Computed values

Sn4Ge3 [C2/m], -1.2% biaxial strain in the (010) plane | DFT-PBE | distance from tin to the furthest atom in its first coordination sphere: 3.763 angstrom | out-of-plane strain normal to (010): 1.627 %
ordered In0.75Ga0.25Se0.5S0.5 [P3m1, trigonal], under biaxial strain of +3% in the (0001) plane, other dimensions fixed | PBE+D3(BJ) | average nearest-neighbour interatomic distance: 2.585 angstrom | minimum distance from S to its nearest neighbors: 2.479 angstrom | distance from sulfur to the furthest atom in its first coordination sphere: 2.565 angstrom
BaTeF6 [Fdd2], +2% uniaxial strain along [010], other dimensions held | DFT-PBEsol | m_e*: 3.44 mₑ
TiWO4 [Cmmm, orthorhombic], under biaxial strain of -1% in the (010) plane | PET-OMat-S (machine-learned potential) (remark: doubtful: it relaxed to a cell whose proportions differ from the given one's by over 8%) | atomic volume: 11.4 Å^3/atom
SnCP2H5I3 [Amm2, orthorhombic] | DFT-PBE | m_e*: 0.36 mₑ
LiCuIn2Se4 [I-4] | DFT-PBE | formation energy per atom: -0.66 eV per atom
6H-silicon carbide [P63mc, hexagonal], initial structure: P63mc | non-SCC DFTB (tight binding) | energy relative to zinc blende: 5.36 meV per atom
SiH [P-3m1, trigonal], under biaxial strain of -2% in the (0001) plane | DFT (LDA) | lowest Γ-point phonon frequency excluding acoustic modes (imaginary reported as negative): 395.0 cm-1
ordered Sn1.5Ge1.5As4 [R3, rhombohedral], -3% [0001] uniaxial strain | DFT-PBE | atomic volume: 25.8 Å^3/atom
LiCo2GaO4 [C2/m], +1% biaxial strain in the (001) plane | DFT-PBEsol | atomic volume: 9.5 Å^3/atom
AlInO3 [Cm, monoclinic], under biaxial strain of -3% in the (001) plane | GW (G₀W₀@PBE) | computed smallest direct gap: 3.545 eV
Mo2WTaSi8 [I-4m2, tetragonal] | DFT-PBE | formation energy per atom: -0.42 eV per atom
Pt7TaSi8 [Pm, monoclinic] | DFT-r2SCAN | electronic density of states near the Fermi level (within about 0.4 eV): 0.286 states/eV per atom
AlBNSb [P-6m2, hexagonal] | rVV10 (remark: doubtful: it relaxed to a cell whose proportions differ from the given one's by over 8%; without LO-TO splitting) | highest phonon wavenumber at q = 0 (without LO–TO splitting): 914 cm-1
AlBNP [P-6m2, hexagonal] | DFT (LDA) | elastic stiffness constant C44: 8.82 GPa | Hill-averaged Poisson ratio: 0.247
ZrPd3Si2Ge2 [Pm] | DFT-r2SCAN | computed bandgap: 0.00 eV